With r2SCAN meta-GGA, we obtain for ordered Mg₀.₂₅Hg₀.₇₅Se in I4̄2m a formation energy per atom of -0.5 eV atom⁻¹. With DFT (PBEsol), we obtain for Cu2InFeSe4 in I-42m a formation energy per atom of -0.3 eV atom⁻¹. Calculations on AsPSc₂Se₈ in P1 with r2SCAN+D3(BJ) yield a formation energy per atom of -0.7 eV atom⁻¹. With DFT (PBEsol), we obtain for Ag₄LaMg₂Sr₅ in I4/mmm a formation energy per atom of -0.2 eV atom⁻¹. Calculations on Ga2Se2S3 in C2/m with DFT-LDA yield a formation energy per atom of -0.4 eV atom⁻¹. Calculations on CNNbTa in Imm2 with MACE-MPA-0 (machine-learned potential) yield a formation energy per atom of -0.6 eV atom⁻¹. With r2SCAN meta-GGA, we obtain for Ga₂GeN₄Zn in I4̄2m a formation energy per atom of -0.5 eV atom⁻¹. With DFT-LDA, we obtain for F₆LiRu in R3̄ (remark: doubtful: it includes the strain energy of another functional's geometry) a formation energy per atom of -2.3 eV atom⁻¹. Calculations on Fe₂PSiY in I4mm with DFT (PBEsol) yield a formation energy per atom of -1.0 eV atom⁻¹. Calculations on Ag₃Au in Pmm2 with DFT (PBEsol) yield a formation energy per atom of 0.0 eV atom⁻¹. Calculations on MgLaPd2Si in I-4m2 with HSE06 hybrid DFT yield a formation energy per atom of -0.8 eV atom⁻¹. With MACE-MPA-0 (machine-learned potential), we obtain for Cs2Na2OI2 in I4/mmm a formation energy per atom of -1.4 eV atom⁻¹. Calculations on AgCa₂In in P4/mmm with rev-vdW-DF2 yield a formation energy per atom of -0.4 eV atom⁻¹. Calculations on AuCu₃O₂ in P2 with r2SCAN+rVV10 yield a formation energy per atom of -0.4 eV atom⁻¹. With rev-vdW-DF2, we obtain for vanadium phosphide in Cmcm (remark: doubtful: it includes the strain energy of another functional's geometry) a formation energy per atom of -0.7 eV atom⁻¹. As measured, VP (P63/mmc) has a formation enthalpy of -255.2 kJ/mol (298 K, relative to red phosphorus). With PET-OMat-S+D3(BJ) (machine-learned potential), we obtain for CsAgHgSe2 in I-4m2 a formation energy per atom of -0.5 eV atom⁻¹. With PET-MAD-S 1.6 (machine-learned potential), we obtain for BiGe₂SbSe₅ in Cm a formation energy per atom of -0.2 eV atom⁻¹. Calculations on ordered Hf₀.₂₅Zr₀.₅Ti₀.₂₅O₂ in Cmm2 with DFT (PBEsol) yield a formation energy per atom of -3.4 eV atom⁻¹. Calculations on AlAs₂Y in P3m1 with r2SCAN meta-GGA yield a formation energy per atom of -0.8 eV atom⁻¹. With DFT (PBEsol), we obtain for Br₃ClSn in Cc (remark: doubtful: it includes the strain energy of another functional's geometry) a formation energy per atom of -0.8 eV atom⁻¹. With r2SCAN meta-GGA, we obtain for Cl₄MgTl₂ in C2/m a formation energy per atom of -1.6 eV atom⁻¹. Calculations on La4S2TeSeH4 in C2/m with PET-OMAD-S (machine-learned potential) yield a formation energy per atom of -1.4 eV atom⁻¹. Calculations on Ru2SiP in P4/mmm with PET-MAD-S 1.6 (machine-learned potential) yield a formation energy per atom of -0.4 eV atom⁻¹. With optB88-vdW, we obtain for Ga₂O₁₁Si₃Sn in P1 (remark: doubtful: it includes the strain energy of another functional's geometry) a formation energy per atom of -2.4 eV atom⁻¹.